DFT results

formula	symmetry	system	functional	remark	calculated band gap [eV]
tetragonal TiZrPb₂O₆	I4mm	-	r²SCAN0	-	4.70
monoclinic Mo₄S₃Se₄Te	Pm	+1% [010] uniaxial strain, lateral dimensions fixed	HSE06@PBE	-	1.00
orthorhombic ordered Mg₀.₂₅Zn₀.₇₅Se	Pmm2	-	HSE06@PBE	-	2.39
Lu4IrCuZn2	R-3m	-	PBEsol	-	0.00
trigonal ordered MoS₁.₂₅Se₀.₇₅	P3m1	ε_biax = +1% in the (0001) plane	GFN1-xTB (tight binding)	doubtful: it relaxed to a cell whose proportions differ from the given one's by over 8%	0.26
SnGe2Te3	Immm	-	HSE06@PBE	-	0.35
triclinic Cd₃ZnBe₂S₆	P1	-	HSE06@PBE	-	3.05
BiSnSbSe₄	-	two-dimensional structure	HSEsol	-	0.80